Simulation summary

[ωB97M-V//ωB97X-D3(BJ)] gas-phase ion-pair formation e⁻ + SiN → Si⁻ + N⁺ + e⁻, parent molecule: silicon mononitride (remark: not checked against measurements; unsure, as CCSD(T) disagrees): reaction threshold energy from thermochemistry at 0 K = 17.83 eV
[r2SCAN-D4//ωB97X-D3(BJ)] vapor-phase oxidative addition (OA) step Mo(CO)₅ + SiH₂Cl₂ → Mo(SiH₂Cl)Cl(CO)₅ (remark: the same calculation in ωB97M-V missed its lab check on transition metals' reaction enthalpies): ΔH of reaction at 298 K = 5.5 kJ mol⁻¹
[ωB97X-D3(BJ)] gaseous Si(CH2Ph)Cl3, name: (benzyl)trichlorosilane: stockholder (Hirshfeld) charge on Si = 0.36 e, Hirshfeld charge on the benzyl ligand = -0.03 e, net charge on each Cl atom from Hirshfeld population analysis = -0.11 e
[r2SCAN+rVV10//rev-vdW-DF2] Mo(HBr)(NH)Br₃ on Mo/N-terminated β-Mo₂N(001) (remark: the same calculation in rev-vdW-DF2 missed its lab check): formation energy referenced to solid Mo and gas-phase HBr, NH₃ and H₂ = -6.73 eV
[r2SCAN+rVV10//rev-vdW-DF2] Ta(HBr)(NH) adsorbed on the N termination of epsilon-TaN(101̄1) (remark: the same calculation in rev-vdW-DF2 missed its lab check): formation energy referenced to solid Ta and gas-phase HBr, NH₃ and H₂ = -1.24 eV
[optB88-vdW//rev-vdW-DF2] the reaction NH* + O* → OH* + N* on Al/Rh-terminated RhAl(110) (remark: the same calculation in rev-vdW-DF2 missed its lab check): ETS − EIS, with the reactants adsorbed separately as the initial state = 2.13 eV
[PBE0-D3(BJ)//ωB97X-D3(BJ)] reaction SnFCl(g) + e⁻ → SnF⁻(g) + Cl(g) (remark: not checked against measurements): reaction threshold energy from thermochemistry at 0 K = 2.87 eV
[HSE06] zincblende gallium phosphide (F4̄3m), N at an interstitial site (Nᵢ) (remark: a lower state may be missing; this method missed its lab check): maximum stable charge state = 1 e, lowest stable charge state = -1 e
[harmonic transition-state theory on rev-vdW-DF2] reaction Al(C2H5)(Cp)* → Al(C2H5)* + (Cp)* on Al-terminated θ-CuAl2(001) (remark: this method missed its lab check on barriers; the saddle has no imaginary mode on a rigid slab): log₁₀(k_−1/s⁻¹), reverse step, per site with θ = 1 for each reacting adsorbate, T = 300 °C = 8.9
[r2SCAN+rVV10] amorphous HfO₂ surface with an F coverage of 6.7 nm⁻², ligand transfer F* + In(CH3)3 → CH3* + InF(CH3)2, which hands CH3 to a top Hf atom (originally bonded to 5 F and 1 O), 1.19 nm² cell (remark: not checked against measurements; one patch of a glass that a learned potential made; the surface is metastable, as it has a lower form): initial-state adsorption energy E_ads (negative values indicate binding) = -1.19 eV, ΔE_rxn (separated reactants → adsorbed products, before desorption) = -0.51 eV, ΔEr between separated reactants and separated products, surface in its lowest-lying structure found = 0.97 eV
[r²SCAN] 3C-silver, Rh substitutional (RhAg) (remark: the same calculation in PBEsol missed its lab check): diagonal component of the isotropic elastic dipole tensor, P11 = P22 = P33 (positive for lattice expansion) = -3.0 eV
[PBEsol ΔSCF on r2SCAN+rVV10 geometries] Mo(110)-(2×1)-O (θ = 1/2, 3-fold hollow sites), Si atom (bonded to 3 H, and to 2 Mo of the surface) of intact adsorbed Si2H6, coverage 0.89 per nm² (remark: not checked against measurements; partly dissociated, with a bond stretched by over 18%): binding-energy shift ΔEB of the Si 2p3/2 level from that of Si bound to 3 H and one Si in gaseous Si₂H₆ after addition of the adsorbate-free surface's work function φ = -1.97 eV